According to HSE06, SrAlSn (P-6m2) has an average volume per atom of 29.2 Å3/atom.